Task: estimate the GFN1-xTB (tight binding) result for Pt substituting for Nb in Nb3S4 (P63/m) (1 in 12).
Answer: density of states within about 0.4 eV of the Fermi level 0.969 states/eV per atom